Simulation summary

r²SCAN run on non-crystalline In–Ga–Zn oxide with [In]:[Ga]:[Zn] = 1:3:2, Ga atom (bonded to 4 O; 2.64 Å from the defect) at interstitial H (charge -1; as H on metal; nearest metals Zn at 1.8 Å, In at 1.8 Å, Ga at 2.6 Å, Zn at 2.9 Å and Zn at 3.0 Å) (remark: not checked against measurements; a learned potential made the glass; usually not the lowest form at this charge; without the cell's charged background, about 0.2 eV higher per unit of positive charge; with the core hole its sign may differ) finished: initial-state Ga 1s binding-energy shift (relative to its element's mean in the defect-free film) = -0.50 eV, initial-state Ga 1s binding-energy shift (relative to the same atom without the defect) = 0.02 eV
r²SCAN run on non-crystalline In–Ga–Zn oxide with [In]:[Ga]:[Zn] = 1:1:2, Ga atom (bonded to 4 O; 3.95 Å from the defect) at an O vacancy (charge +2; the missing O was bonded to 2 Ga and 1 Zn; nearest metals Zn at 1.9 Å, Ga at 2.2 Å, Zn at 2.5 Å, Zn at 2.6 Å and Ga at 2.9 Å) (remark: not checked against measurements; a learned potential made the glass; includes a lasting rearrangement of the glass; without the cell's charged background, about 0.2 eV higher per unit of positive charge; with the core hole its sign may differ) finished: initial-state Ga 1s binding-energy shift (relative to its element's mean in the defect-free film) = 0.02 eV, initial-state Ga 1s binding-energy shift (relative to the same atom without the defect) = 0.20 eV
r²SCAN run on non-crystalline In–Ga–Zn oxide with [In]:[Ga]:[Zn] = 2:1:3, Ga atom (with a share of the trapped electrons; neighbours O at 1.83, 1.89 and 1.95 Å; nearest metal In at 2.63 Å; 2.14 Å from the defect) at an O vacancy holding one H (charge -1; as H on metal; the missing O was bonded to 2 In, 1 Ga and 1 Zn; nearest metals In at 2.1 Å, Zn at 2.1 Å, Ga at 2.1 Å, In at 2.2 Å and Zn at 3.3 Å) (remark: not checked against measurements; a learned potential made the glass; metals trap two of the electrons, and in HSE06 such forms are almost never as stable as charge +1; includes a lasting rearrangement of the glass; without the cell's charged background, about 0.2 eV higher per unit of positive charge; with the core hole its sign may differ) finished: initial-state Ga 1s binding-energy shift (relative to its element's mean in the defect-free film) = 0.19 eV, initial-state Ga 1s binding-energy shift (relative to the same atom without the defect) = 0.35 eV
r²SCAN run on reduced-density amorphous InGaZnO4 (ρ = 4.75 g cm⁻³), Ga atom (bonded to 4 O; 3.62 Å from the defect) at an O vacancy (charge +2; the missing O was bonded to 1 In, 1 Ga and 2 Zn; nearest metals Zn at 2.0 Å, Ga at 2.1 Å, Zn at 2.1 Å, In at 2.9 Å and Zn at 3.1 Å) (remark: not checked against measurements; a learned potential made the glass; without the cell's charged background, about 0.2 eV higher per unit of positive charge; with the core hole its sign may differ) finished: initial-state Ga 1s binding-energy shift (relative to its element's mean in the defect-free film) = 0.69 eV, initial-state Ga 1s binding-energy shift (relative to the same atom without the defect) = 0.82 eV
r²SCAN run on amorphous oxide of In and Ga in the atomic ratio 1:1, Ga atom (with a share of the trapped electrons; neighbours O at 1.86, 1.88, 1.98 and 2.05 Å; nearest metal In at 2.70 Å; 3.07 Å from the defect) at an O vacancy holding one H (charge -1; as H on metal; the missing O was bonded to 4 In; nearest metals In at 2.1 Å, In at 2.3 Å, In at 2.3 Å, In at 2.6 Å and Ga at 3.1 Å) (remark: not checked against measurements; a learned potential made the glass; it may ionize in a larger cell; metals trap two of the electrons, and in HSE06 such forms are almost never as stable as charge +1; without the cell's charged background, about 0.2 eV higher per unit of positive charge; with the core hole its sign may differ) finished: initial-state Ga 1s binding-energy shift (relative to its element's mean in the defect-free film) = 0.07 eV, initial-state Ga 1s binding-energy shift (relative to the same atom without the defect) = -0.15 eV
r²SCAN run on amorphous oxide of Ga and Zn in the atomic ratio 1:1, Ga atom (bonded to 4 O; 3.78 Å from the defect) at an O vacancy (charge +2; the missing O was bonded to 2 Ga and 1 Zn; nearest metals Zn at 2.7 Å, Ga at 2.7 Å, Ga at 3.1 Å, Zn at 3.7 Å and Ga at 3.8 Å) (remark: not checked against measurements; a learned potential made the glass; without the cell's charged background, about 0.2 eV higher per unit of positive charge; with the core hole its sign may differ) finished: initial-state Ga 1s binding-energy shift (relative to its element's mean in the defect-free film) = 0.37 eV, initial-state Ga 1s binding-energy shift (relative to the same atom without the defect) = 0.10 eV
r²SCAN run on Ga2O3 in the amorphous state, Ga atom (bonded to 5 O; 3.37 Å from the defect) at an O vacancy holding two H (charge 0; as two H on metals; the missing O was bonded to 3 Ga; nearest metals Ga at 1.7 Å, Ga at 1.9 Å, Ga at 2.1 Å, Ga at 2.9 Å and Ga at 3.2 Å) (remark: not checked against measurements; a learned potential made the glass; with the core hole its sign may differ) finished: initial-state Ga 1s binding-energy shift (relative to its element's mean in the defect-free film) = -0.11 eV, initial-state Ga 1s binding-energy shift (relative to the same atom without the defect) = 0.07 eV
r²SCAN run on amorphous In-Ga-Zn oxide (In:Ga:Zn = 2:1:1), Ga atom (bonded to 4 O; 2.65 Å from the defect) at an O vacancy (charge +2; the missing O was bonded to 2 In and 1 Ga; nearest metals In at 2.2 Å, Ga at 2.7 Å, Zn at 2.7 Å, In at 2.7 Å and Zn at 3.0 Å) (remark: not checked against measurements; a learned potential made the glass; without the cell's charged background, about 0.2 eV higher per unit of positive charge; with the core hole its sign may differ) finished: initial-state Ga 1s binding-energy shift (relative to its element's mean in the defect-free film) = 0.20 eV, initial-state Ga 1s binding-energy shift (relative to the same atom without the defect) = 0.23 eV
r²SCAN run on amorphous In-Ga-Zn oxide (In:Ga:Zn = 1:2:1), Ga atom (bonded to 4 O; 3.76 Å from the defect) at interstitial H (charge -1; as a hydroxyl; nearest metals In at 2.5 Å, In at 2.6 Å, In at 2.6 Å, Ga at 2.9 Å and In at 3.0 Å) (remark: not checked against measurements; a learned potential made the glass; it may ionize in a larger cell; metals trap two of the electrons, and in HSE06 such forms are almost never as stable as charge +1; includes a lasting rearrangement of the glass; without the cell's charged background, about 0.2 eV higher per unit of positive charge; with the core hole its sign may differ) finished: initial-state Ga 1s binding-energy shift (relative to its element's mean in the defect-free film) = -0.29 eV, initial-state Ga 1s binding-energy shift (relative to the same atom without the defect) = -0.06 eV
r²SCAN run on amorphous oxide of Ga and Zn in the atomic ratio 1:2, Ga atom (bonded to 4 O; to 5 O without the defect; 3.38 Å from the defect) at an O vacancy holding two H (charge 0; as two H on metals; the missing O was bonded to 2 Ga and 1 Zn; nearest metals Ga at 1.8 Å, Zn at 2.0 Å, Zn at 2.5 Å, Zn at 2.6 Å and Zn at 3.5 Å) (remark: not checked against measurements; a learned potential made the glass; includes a lasting rearrangement of the glass; with the core hole its sign may differ) finished: initial-state Ga 1s binding-energy shift (relative to its element's mean in the defect-free film) = -0.08 eV, initial-state Ga 1s binding-energy shift (relative to the same atom without the defect) = -0.54 eV
r²SCAN run on non-crystalline In–Ga–Zn oxide with [In]:[Ga]:[Zn] = 2:3:1, Ga atom (bonded to 4 O; 3.34 Å from the defect) at interstitial H (charge -1; as a hydroxyl; nearest metals Ga at 2.5 Å, Ga at 2.7 Å, In at 2.8 Å, In at 3.0 Å and Ga at 3.2 Å) (remark: not checked against measurements; a learned potential made the glass; it may ionize in a larger cell; metals trap two of the electrons, and in HSE06 such forms are almost never as stable as charge +1; without the cell's charged background, about 0.2 eV higher per unit of positive charge; with the core hole its sign may differ) finished: initial-state Ga 1s binding-energy shift (relative to its element's mean in the defect-free film) = 0.08 eV, initial-state Ga 1s binding-energy shift (relative to the same atom without the defect) = 0.00 eV
r²SCAN run on non-crystalline In–Ga–Zn oxide with [In]:[Ga]:[Zn] = 3:1:2, Ga atom (bonded to 4 O; 3.68 Å from the defect) at interstitial H (charge -1; as H on metal; nearest metals Zn at 1.6 Å, In at 2.1 Å, Zn at 2.6 Å, Zn at 2.7 Å and Zn at 3.1 Å) (remark: not checked against measurements; a learned potential made the glass; usually not the lowest form at this charge; without the cell's charged background, about 0.2 eV higher per unit of positive charge; with the core hole its sign may differ) finished: initial-state Ga 1s binding-energy shift (relative to its element's mean in the defect-free film) = -0.22 eV, initial-state Ga 1s binding-energy shift (relative to the same atom without the defect) = -0.29 eV
r²SCAN run on non-crystalline In–Ga–Zn oxide with [In]:[Ga]:[Zn] = 2:2:1, Ga atom (neighbours O at 1.88, 1.88, 1.95, 1.99 and 2.02 Å; nearest metal Ga at 3.03 Å), defect-free, quenched sample 7 (remark: not checked against measurements; a learned potential made the glass) finished: initial-state Ga 1s binding-energy shift (relative to its element's mean in the defect-free film) = -0.19 eV